Relaxed structures from a DFT study of interstitial He at the Lomer edge dislocation in Ge (Fd-3m)

They can include metastable forms and reference structures, such as a clean host or a free molecule. Learned potentials proposed many of the starting structures, and made any amorphous part.

The defect in the dipole's cell (Ge560He), relaxed in r2SCAN:
561
Lattice="19.962 -20.1924 -2.0262 19.9653 20.1924 1.9898 0 0 16.0607" pbc="T T T"
Ge 20.045 -18.037 -0.02
Ge 18.167 -16.551 -0.02
Ge 22.15 -16.592 -0.022
Ge 20.486 -12.272 -0.02
Ge 24.498 -12.273 -0.025
Ge 16.585 -12.211 -0.017
Ge 12.657 -12.087 -0.015
Ge 26.567 -10.851 -0.027
Ge 10.643 -10.763 -0.013
Ge 14.66 -10.764 -0.016
Ge 18.557 -10.793 -0.018
Ge 22.496 -10.822 -0.024
Ge 8.647 -6.773 -0.01
Ge 12.641 -6.772 -0.014
Ge 16.517 -6.608 -0.016
Ge 20.392 -6.492 -0.021
Ge 24.425 -6.455 -0.026
Ge 28.554 -6.316 -0.031
Ge 32.664 -6.317 -0.034
Ge 10.643 -5.475 -0.012
Ge 6.783 -5.265 -0.01
Ge 14.506 -5.265 -0.014
Ge 18.353 -5.057 -0.019
Ge 22.333 -5.035 -0.022
Ge 26.397 -4.96 -0.028
Ge 34.819 -4.961 -0.035
Ge 30.608 -4.795 -0.037
Ge 9.398 -1.311 -0.012
Ge 11.891 -1.312 -0.012
Ge 5.635 -0.822 -0.006
Ge 15.653 -0.822 -0.017
Ge 1.603 -0.747 -0.004
Ge 19.687 -0.747 -0.019
Ge 23.729 -0.693 -0.023
Ge 37.49 -0.692 -0.038
Ge 27.84 -0.553 -0.025
Ge 33.379 -0.553 -0.032
Ge 19.681 -19.445 1.988
Ge 22.332 -15.158 1.986
Ge 18.352 -15.133 1.988
Ge 20.391 -13.7 1.986
Ge 24.422 -13.74 1.982
Ge 16.516 -13.582 1.991
Ge 10.644 -9.427 1.995
Ge 14.661 -9.424 1.991
Ge 18.558 -9.398 1.99
Ge 22.497 -9.37 1.984
Ge 26.568 -9.347 1.981
Ge 30.608 -9.339 1.978
Ge 8.631 -8.103 1.997
Ge 12.656 -8.102 1.993
Ge 16.585 -7.979 1.991
Ge 20.486 -7.92 1.987
Ge 24.499 -7.921 1.982
Ge 28.581 -7.832 1.979
Ge 10.644 -4.174 1.995
Ge 6.871 -3.904 1.997
Ge 14.42 -3.904 1.994
Ge 18.17 -3.64 1.988
Ge 22.152 -3.601 1.985
Ge 26.258 -3.5 1.98
Ge 34.961 -3.5 1.974
Ge 30.61 -3.285 1.978
Ge 8.872 -2.598 1.996
Ge 12.417 -2.6 1.995
Ge 5.192 -2.22 2.001
Ge 16.097 -2.219 1.99
Ge 20.047 -2.155 1.988
Ge 24.065 -2.111 1.985
Ge 37.151 -2.111 1.97
Ge 28.232 -1.991 1.981
Ge 32.985 -1.991 1.974
He 30.608 -0.319 1.975
Ge 8.274 1.97 2
Ge 13.016 1.97 1.993
Ge 4.104 2.111 2.004
Ge 17.187 2.112 1.989
Ge 21.208 2.155 1.985
Ge 25.159 2.219 1.983
Ge 36.058 2.22 1.972
Ge 28.839 2.6 1.977
Ge 32.378 2.598 1.976
Ge 10.644 3.238 1.996
Ge 6.301 3.495 2
Ge 14.987 3.494 1.993
Ge 19.102 3.601 1.989
Ge 23.085 3.641 1.985
Ge 26.836 3.905 1.979
Ge 34.38 3.905 1.975
Ge 30.609 4.177 1.976
Ge 8.62 7.825 1.998
Ge 12.672 7.825 1.995
Ge 16.755 7.919 1.992
Ge 20.768 7.92 1.986
Ge 24.668 7.982 1.981
Ge 28.597 8.105 1.979
Ge 10.645 9.332 1.996
Ge 14.685 9.341 1.993
Ge 18.756 9.369 1.99
Ge 22.695 9.401 1.983
Ge 26.592 9.427 1.981
Ge 24.737 13.584 1.982
Ge 16.831 13.737 1.991
Ge 20.861 13.7 1.987
Ge 22.899 15.134 1.985
Ge 18.92 15.158 1.988
Ge 20.045 -18.037 3.996
Ge 18.168 -16.551 3.995
Ge 22.15 -16.592 3.993
Ge 20.486 -12.272 3.995
Ge 24.498 -12.273 3.99
Ge 16.585 -12.211 3.998
Ge 12.657 -12.086 4.001
Ge 26.567 -10.851 3.989
Ge 10.643 -10.762 4.003
Ge 14.66 -10.764 3.999
Ge 18.557 -10.793 3.997
Ge 22.496 -10.822 3.991
Ge 8.647 -6.772 4.005
Ge 12.642 -6.771 4.001
Ge 16.518 -6.608 3.999
Ge 20.393 -6.492 3.994
Ge 24.425 -6.454 3.99
Ge 28.554 -6.317 3.989
Ge 32.664 -6.317 3.986
Ge 10.643 -5.474 4.003
Ge 6.783 -5.265 4.005
Ge 14.506 -5.265 4.001
Ge 18.353 -5.057 3.996
Ge 22.333 -5.034 3.993
Ge 26.397 -4.96 3.99
Ge 34.819 -4.96 3.983
Ge 30.608 -4.796 3.992
Ge 9.399 -1.311 4.004
Ge 11.891 -1.312 4.003
Ge 5.635 -0.822 4.009
Ge 15.653 -0.822 3.998
Ge 1.603 -0.747 4.011
Ge 19.687 -0.747 3.996
Ge 23.729 -0.693 3.993
Ge 37.49 -0.692 3.978
Ge 27.839 -0.554 3.986
Ge 33.38 -0.553 3.979
Ge 7.864 0.554 4.007
Ge 13.424 0.555 4
Ge 3.759 0.693 4.011
Ge 17.529 0.694 3.996
Ge 21.571 0.748 3.993
Ge 25.607 0.821 3.99
Ge 35.612 0.822 3.978
Ge 29.359 1.331 4.006
Ge 31.858 1.33 4.005
Ge 10.645 4.774 4.004
Ge 6.434 4.957 4.008
Ge 14.856 4.956 4.001
Ge 18.922 5.035 3.996
Ge 22.901 5.059 3.992
Ge 26.748 5.268 3.986
Ge 34.47 5.268 3.982
Ge 30.61 5.477 3.985
Ge 8.592 6.306 4.005
Ge 12.697 6.306 4.003
Ge 16.829 6.452 3.999
Ge 20.862 6.493 3.995
Ge 24.736 6.611 3.988
Ge 28.612 6.775 3.987
Ge 32.606 6.776 3.983
Ge 14.687 10.845 4.001
Ge 18.757 10.822 3.998
Ge 22.696 10.795 3.991
Ge 26.593 10.767 3.988
Ge 24.668 12.213 3.989
Ge 16.754 12.271 3.999
Ge 20.766 12.273 3.994
Ge 12.672 12.36 4.002
Ge 19.103 16.592 3.996
Ge 23.084 16.552 3.993
Ge 21.207 18.037 3.993
Ge 19.682 -19.445 6.003
Ge 22.332 -15.158 6.001
Ge 18.353 -15.133 6.004
Ge 20.391 -13.7 6.002
Ge 24.422 -13.74 5.998
Ge 16.518 -13.579 6.008
Ge 10.644 -9.426 6.01
Ge 14.661 -9.423 6.006
Ge 18.558 -9.398 6.004
Ge 22.497 -9.37 5.999
Ge 26.567 -9.348 5.997
Ge 30.608 -9.338 5.993
Ge 8.631 -8.103 6.012
Ge 12.656 -8.101 6.008
Ge 16.586 -7.978 6.006
Ge 20.487 -7.919 6.002
Ge 24.499 -7.921 5.998
Ge 28.579 -7.832 5.997
Ge 10.644 -4.174 6.011
Ge 6.87 -3.904 6.013
Ge 14.42 -3.904 6.009
Ge 18.171 -3.64 6.003
Ge 22.154 -3.6 6
Ge 26.269 -3.495 5.996
Ge 34.95 -3.496 5.989
Ge 30.61 -3.244 5.99
Ge 8.872 -2.598 6.011
Ge 12.417 -2.6 6.01
Ge 5.191 -2.22 6.017
Ge 16.097 -2.219 6.006
Ge 20.048 -2.155 6.003
Ge 24.07 -2.112 6
Ge 37.147 -2.111 5.985
Ge 28.239 -1.971 5.994
Ge 32.978 -1.971 5.987
Ge 8.274 1.97 6.015
Ge 13.016 1.97 6.008
Ge 4.104 2.111 6.019
Ge 17.187 2.112 6.004
Ge 21.208 2.156 6.001
Ge 25.159 2.219 5.997
Ge 36.059 2.22 5.986
Ge 28.831 2.614 6.005
Ge 32.386 2.612 6.004
Ge 10.644 3.238 6.012
Ge 6.302 3.494 6.015
Ge 14.987 3.494 6.008
Ge 19.101 3.601 6.004
Ge 23.084 3.641 6
Ge 26.827 3.913 5.997
Ge 34.388 3.912 5.993
Ge 30.609 4.182 5.996
Ge 8.62 7.825 6.013
Ge 12.672 7.825 6.011
Ge 16.755 7.919 6.007
Ge 20.768 7.92 6.002
Ge 24.668 7.982 5.996
Ge 28.597 8.106 5.994
Ge 10.645 9.332 6.012
Ge 14.685 9.341 6.009
Ge 18.756 9.369 6.005
Ge 22.695 9.401 5.998
Ge 26.592 9.428 5.996
Ge 24.737 13.585 5.996
Ge 16.83 13.737 6.007
Ge 20.861 13.701 6.002
Ge 22.899 15.135 6
Ge 18.92 15.159 6.004
Ge 20.045 -18.037 8.011
Ge 18.168 -16.55 8.011
Ge 22.15 -16.592 8.008
Ge 20.487 -12.272 8.01
Ge 24.498 -12.274 8.006
Ge 16.587 -12.207 8.014
Ge 12.658 -12.083 8.015
Ge 26.567 -10.851 8.004
Ge 10.643 -10.761 8.017
Ge 14.662 -10.762 8.014
Ge 18.559 -10.791 8.013
Ge 22.497 -10.822 8.007
Ge 8.647 -6.773 8.02
Ge 12.642 -6.771 8.016
Ge 16.518 -6.608 8.014
Ge 20.393 -6.492 8.009
Ge 24.426 -6.453 8.005
Ge 28.557 -6.309 8.002
Ge 32.661 -6.31 7.999
Ge 10.643 -5.475 8.018
Ge 6.783 -5.265 8.02
Ge 14.506 -5.265 8.016
Ge 18.354 -5.057 8.011
Ge 22.334 -5.035 8.008
Ge 26.399 -4.958 8.004
Ge 34.817 -4.958 7.997
Ge 30.608 -4.777 8
Ge 9.399 -1.311 8.019
Ge 11.891 -1.312 8.018
Ge 5.635 -0.823 8.024
Ge 15.653 -0.822 8.013
Ge 1.603 -0.747 8.027
Ge 19.686 -0.747 8.011
Ge 23.727 -0.694 8.007
Ge 37.491 -0.693 7.993
Ge 27.832 -0.555 8.002
Ge 33.387 -0.554 7.996
Ge 7.864 0.554 8.023
Ge 13.424 0.555 8.015
Ge 3.759 0.693 8.026
Ge 17.529 0.694 8.011
Ge 21.57 0.748 8.008
Ge 25.603 0.823 8.006
Ge 35.615 0.824 7.994
Ge 29.362 1.314 8.002
Ge 31.854 1.313 8.001
Ge 10.645 4.774 8.019
Ge 6.434 4.957 8.023
Ge 14.856 4.956 8.016
Ge 18.921 5.035 8.011
Ge 22.901 5.059 8.007
Ge 26.745 5.272 8.004
Ge 34.473 5.272 8
Ge 30.61 5.483 8.002
Ge 8.592 6.306 8.021
Ge 12.697 6.306 8.018
Ge 16.829 6.452 8.015
Ge 20.861 6.493 8.01
Ge 24.733 6.614 8.005
Ge 28.61 6.777 8.003
Ge 32.607 6.778 7.999
Ge 14.687 10.844 8.018
Ge 18.757 10.821 8.013
Ge 22.695 10.796 8.005
Ge 26.592 10.768 8.003
Ge 24.668 12.214 8.004
Ge 16.754 12.271 8.015
Ge 20.765 12.274 8.009
Ge 12.674 12.36 8.02
Ge 19.101 16.593 8.012
Ge 23.083 16.552 8.008
Ge 21.206 18.037 8.009
Ge 19.682 -19.445 10.018
Ge 22.332 -15.159 10.016
Ge 18.352 -15.133 10.019
Ge 20.391 -13.7 10.017
Ge 24.422 -13.741 10.013
Ge 16.518 -13.579 10.02
Ge 10.644 -9.426 10.026
Ge 14.661 -9.423 10.023
Ge 18.558 -9.398 10.021
Ge 22.498 -9.37 10.014
Ge 26.569 -9.345 10.011
Ge 30.608 -9.337 10.008
Ge 8.631 -8.103 10.028
Ge 12.656 -8.102 10.024
Ge 16.586 -7.979 10.022
Ge 20.487 -7.919 10.018
Ge 24.499 -7.921 10.013
Ge 28.582 -7.829 10.009
Ge 10.644 -4.174 10.026
Ge 6.87 -3.904 10.028
Ge 14.42 -3.904 10.024
Ge 18.171 -3.64 10.019
Ge 22.154 -3.6 10.015
Ge 26.269 -3.495 10.011
Ge 34.95 -3.495 10.004
Ge 30.61 -3.241 10.008
Ge 8.872 -2.598 10.026
Ge 12.417 -2.6 10.026
Ge 5.191 -2.22 10.032
Ge 16.097 -2.219 10.021
Ge 20.048 -2.155 10.018
Ge 24.069 -2.112 10.015
Ge 37.147 -2.111 10
Ge 28.239 -1.97 10.011
Ge 32.978 -1.97 10.004
Ge 8.274 1.97 10.03
Ge 13.016 1.97 10.023
Ge 4.104 2.111 10.034
Ge 17.186 2.112 10.019
Ge 21.208 2.155 10.016
Ge 25.158 2.22 10.013
Ge 36.06 2.221 10.002
Ge 28.836 2.605 10.007
Ge 32.381 2.602 10.006
Ge 10.644 3.238 10.027
Ge 6.302 3.494 10.03
Ge 14.987 3.494 10.024
Ge 19.102 3.6 10.019
Ge 23.084 3.642 10.016
Ge 26.832 3.907 10.009
Ge 34.383 3.907 10.005
Ge 30.609 4.178 10.007
Ge 8.62 7.825 10.028
Ge 12.672 7.825 10.026
Ge 16.755 7.918 10.023
Ge 20.767 7.92 10.017
Ge 24.665 7.986 10.012
Ge 28.596 8.109 10.009
Ge 10.645 9.333 10.027
Ge 14.685 9.341 10.025
Ge 18.755 9.369 10.021
Ge 22.693 9.403 10.014
Ge 26.591 9.43 10.011
Ge 24.737 13.584 10.012
Ge 16.829 13.739 10.022
Ge 20.86 13.701 10.018
Ge 22.899 15.134 10.015
Ge 18.919 15.159 10.019
Ge 20.045 -18.037 12.026
Ge 18.168 -16.551 12.026
Ge 22.15 -16.592 12.023
Ge 20.486 -12.272 12.025
Ge 24.498 -12.273 12.02
Ge 16.585 -12.211 12.029
Ge 12.657 -12.086 12.031
Ge 26.567 -10.851 12.018
Ge 10.643 -10.762 12.033
Ge 14.66 -10.764 12.03
Ge 18.557 -10.793 12.028
Ge 22.496 -10.822 12.022
Ge 8.647 -6.773 12.035
Ge 12.641 -6.771 12.031
Ge 16.518 -6.608 12.03
Ge 20.393 -6.492 12.024
Ge 24.426 -6.453 12.02
Ge 28.557 -6.309 12.017
Ge 32.66 -6.31 12.014
Ge 10.643 -5.475 12.034
Ge 6.783 -5.265 12.036
Ge 14.506 -5.265 12.031
Ge 18.354 -5.057 12.027
Ge 22.334 -5.034 12.024
Ge 26.399 -4.958 12.019
Ge 34.817 -4.958 12.012
Ge 30.608 -4.777 12.016
Ge 9.399 -1.311 12.034
Ge 11.891 -1.312 12.033
Ge 5.635 -0.823 12.04
Ge 15.653 -0.822 12.028
Ge 1.603 -0.747 12.042
Ge 19.686 -0.747 12.026
Ge 23.728 -0.694 12.023
Ge 37.491 -0.693 12.008
Ge 27.832 -0.555 12.019
Ge 33.387 -0.554 12.012
Ge 7.864 0.554 12.038
Ge 13.424 0.555 12.03
Ge 3.759 0.693 12.041
Ge 17.529 0.694 12.027
Ge 21.57 0.748 12.023
Ge 25.603 0.823 12.021
Ge 35.615 0.824 12.01
Ge 29.362 1.314 12.011
Ge 31.854 1.313 12.011
Ge 10.645 4.774 12.034
Ge 6.434 4.957 12.038
Ge 14.856 4.956 12.031
Ge 18.922 5.034 12.026
Ge 22.901 5.059 12.023
Ge 26.745 5.273 12.014
Ge 34.473 5.272 12.009
Ge 30.61 5.484 12.011
Ge 8.592 6.306 12.036
Ge 12.697 6.306 12.033
Ge 16.829 6.451 12.03
Ge 20.862 6.493 12.025
Ge 24.733 6.614 12.017
Ge 28.61 6.778 12.015
Ge 32.608 6.779 12.011
Ge 14.686 10.847 12.032
Ge 18.756 10.822 12.028
Ge 22.695 10.796 12.022
Ge 26.592 10.768 12.019
Ge 24.668 12.214 12.02
Ge 16.754 12.271 12.03
Ge 20.765 12.274 12.025
Ge 12.671 12.364 12.033
Ge 19.101 16.593 12.027
Ge 23.083 16.552 12.024
Ge 21.206 18.037 12.024
Ge 19.681 -19.445 14.033
Ge 22.332 -15.158 14.031
Ge 18.352 -15.133 14.034
Ge 20.391 -13.7 14.032
Ge 24.422 -13.74 14.028
Ge 16.516 -13.582 14.037
Ge 10.644 -9.427 14.041
Ge 14.661 -9.424 14.038
Ge 18.558 -9.398 14.035
Ge 22.497 -9.37 14.029
Ge 26.567 -9.348 14.025
Ge 30.608 -9.338 14.023
Ge 8.631 -8.103 14.043
Ge 12.656 -8.102 14.039
Ge 16.585 -7.979 14.037
Ge 20.486 -7.92 14.033
Ge 24.499 -7.922 14.027
Ge 28.58 -7.832 14.022
Ge 10.644 -4.174 14.041
Ge 6.87 -3.904 14.043
Ge 14.42 -3.904 14.039
Ge 18.171 -3.64 14.034
Ge 22.154 -3.6 14.031
Ge 26.269 -3.495 14.026
Ge 34.95 -3.496 14.019
Ge 30.61 -3.244 14.025
Ge 8.872 -2.598 14.042
Ge 12.417 -2.6 14.041
Ge 5.191 -2.22 14.047
Ge 16.097 -2.219 14.036
Ge 20.048 -2.155 14.034
Ge 24.069 -2.112 14.03
Ge 37.147 -2.111 14.016
Ge 28.239 -1.97 14.028
Ge 32.978 -1.97 14.021
Ge 8.274 1.97 14.045
Ge 13.016 1.97 14.038
Ge 4.104 2.111 14.049
Ge 17.186 2.112 14.034
Ge 21.208 2.156 14.031
Ge 25.159 2.219 14.029
Ge 36.059 2.22 14.018
Ge 28.831 2.615 14.008
Ge 32.386 2.612 14.007
Ge 10.644 3.238 14.042
Ge 6.302 3.494 14.045
Ge 14.987 3.494 14.039
Ge 19.102 3.601 14.034
Ge 23.084 3.641 14.031
Ge 26.827 3.913 14.02
Ge 34.388 3.913 14.016
Ge 30.609 4.182 14.017
Ge 8.62 7.825 14.043
Ge 12.672 7.825 14.04
Ge 16.755 7.918 14.037
Ge 20.768 7.92 14.032
Ge 24.668 7.982 14.027
Ge 28.597 8.106 14.024
Ge 10.645 9.333 14.042
Ge 14.685 9.341 14.038
Ge 18.756 9.369 14.035
Ge 22.695 9.401 14.029
Ge 26.592 9.428 14.026
Ge 24.737 13.585 14.027
Ge 16.829 13.739 14.037
Ge 20.86 13.701 14.033
Ge 22.899 15.135 14.031
Ge 18.919 15.159 14.034
Ge 13.424 0.555 16.046
Ge 17.529 0.695 16.042
Ge 21.571 0.748 16.038
Ge 25.607 0.822 16.037
Ge 35.611 0.822 16.025
Ge 29.358 1.332 16.007
Ge 31.858 1.331 16.006
Ge 10.645 4.774 16.05
Ge 14.856 4.956 16.046
Ge 18.922 5.035 16.041
Ge 22.901 5.058 16.038
Ge 26.748 5.268 16.033
Ge 34.47 5.267 16.029
Ge 30.61 5.477 16.029
Ge 12.697 6.306 16.048
Ge 16.829 6.452 16.045
Ge 20.862 6.493 16.04
Ge 24.736 6.611 16.035
Ge 28.612 6.774 16.032
Ge 32.606 6.776 16.028
Ge 14.687 10.844 16.045
Ge 18.757 10.821 16.043
Ge 22.696 10.795 16.036
Ge 26.593 10.767 16.034
Ge 24.668 12.214 16.035
Ge 16.754 12.27 16.044
Ge 20.766 12.273 16.04
Ge 12.674 12.36 16.045
Ge 19.101 16.593 16.042
Ge 23.083 16.552 16.039
Ge 21.206 18.037 16.039
Ge 7.864 0.554 16.053
Ge 3.759 0.693 16.057
Ge 6.434 4.957 16.053
Ge 8.592 6.306 16.051
